Within r²SCAN+rVV10, Cd₃ZnSe₄ [I-42m] is found to have an energy to give off solid Se of 1.44 eV per Se atom and a mass that the first step gives off as Se of 33.0 %.

γ-InSe [R3m] was studied in r²SCAN+rVV10, where its energy to give off solid Se equals 1.31 eV per Se atom and its mass that the first step gives off as Se equals 40.8 %.

Within r²SCAN+rVV10, KCuSe [P6₃/mmc] (remark: the crystal is unstable) is found to have an energy to give off solid Se of 0.92 eV per Se atom.

Within r²SCAN+rVV10, lithium indium diselenide [Pna2₁] is found to have an energy to give off solid Se of 1.32 eV per Se atom and a mass that the first step gives off as Se of 42.4 %.

NaBiSe₂ [R-3m] was studied in r²SCAN+rVV10, where its energy to give off solid Se equals 1.04 eV per Se atom and its mass that the first step gives off as Se equals 30.4 %.